Computed values

At the r²SCAN level, Ti2MnCo (space group P4/mmm) shows a bare Drude plasma energy of 4.17 eV, a lowest unscreened intraband plasma energy over electric-field directions of 3.97 eV, a lowest bulk plasmon energy of 10.49 eV, a solar absorptance αs (opaque) of 43 %, a visible light transmission (VLT) through a 10 nm film of 11 % and an energy width ΔE of the hyperbolic window of 0.00 eV.

According to r2SCAN shifted to the HSE06 gap, Ag2Na4PSb (space group Amm2) has a long-wavelength refractive index of 3.09, a high-frequency relative permittivity of 9.56, a n(589 nm) of 3.42, a Δn(λ → ∞) of 0.726, an optical birefringence at 589 nm of 1.575 and a direct-transition absorption onset at α = 1 × 10⁴ cm⁻¹ of 1.54 eV.